Calculated properties

Q: What does PET-OMat-S (machine-learned potential) give for ScAl2N3 (space group I-4m2, #119)?
A: The elastic stiffness constant C44 is 87.46 GPa, the Poisson's ratio (Voigt–Reuss–Hill average) is 0.301, the polycrystalline P-wave velocity is 9.098 km s⁻¹, the transverse wave speed cT in a polycrystalline solid is 4.856 km s⁻¹ and the Debye temperature from elastic constants is 707.1 K.

Q: What does PET-OMAD-S (machine-learned potential) give for α-tantalum hemicarbide (pressurized to 3 GPa)?
A: The elastic stiffness constant C44 is 95.53 GPa, the Poisson's ratio (Voigt–Reuss–Hill average) is 0.299, the polycrystalline P-wave velocity is 5.076 km s⁻¹, the transverse wave speed cT in a polycrystalline solid is 2.718 km s⁻¹ and the Debye temperature from elastic constants is 380.3 K.